DFT results

According to r2SCAN ΔSCF, a Zn atom (neighbours O at 2.01, 2.04, 2.07, 2.15 and 2.27 Å; nearest metal Zn at 2.68 Å) in amorphous indium-zinc oxide (5:1 In:Zn) (pristine, quenched model 3) (remark: not checked against measurements; a learned potential made the glass) has a zinc 2p core-level binding energy minus its mean value in the film without defects of 0.16 eV.
According to r2SCAN ΔSCF, a Zn atom (neighbours O at 1.86, 2.00, 2.05 and 2.06 Å; nearest metal Zn at 2.92 Å) in amorphous In-Ga-Zn-O (In:Ga:Zn = 2:1:3) (pristine, quenched model 6) (remark: not checked against measurements; a learned potential made the glass) has a zinc 2p core-level binding energy minus its mean value in the film without defects of 0.31 eV.
According to LAK ΔSCF on r2SCAN geometries, a Zn atom (neighbours O at 1.90, 1.99 and 2.00 Å; H at 1.68 Å; nearest metal Zn at 2.56 Å; 1.68 Å from the defect) at interstitial H (charge -1; as H on metal; nearest metals Zn at 1.7 Å, Zn at 1.7 Å, Zn at 2.6 Å, Ga at 2.7 Å and Zn at 2.7 Å) in amorphous gallium-zinc oxide (1:2 Ga:Zn) (remark: not checked against measurements; a learned potential made the glass; usually not the lowest form at this charge; without the cell's charged background, about 0.2 eV higher per unit of positive charge) has a zinc 2p core-level binding energy minus its mean value in the film without defects of 0.04 eV.
At the HSE06 ΔSCF on r2SCAN geometries level, a Zn atom (neighbours O at 1.97, 2.00 and 2.15 Å; H at 1.60 Å; nearest metal Zn at 2.77 Å; 1.6 Å from the defect) at interstitial H (charge -1; as H on metal; nearest metals Zn at 1.6 Å, Zn at 1.7 Å, In at 3.1 Å, In at 3.4 Å and Zn at 3.4 Å) in amorphous In-Ga-Zn-O (In:Ga:Zn = 5:1:6) (remark: not checked against measurements; a learned potential made the glass; usually not the lowest form at this charge; includes a lasting rearrangement of the glass; without the cell's charged background, about 0.2 eV higher per unit of positive charge) shows a zinc 2p core-level binding energy minus its mean value in the film without defects of 0.73 eV.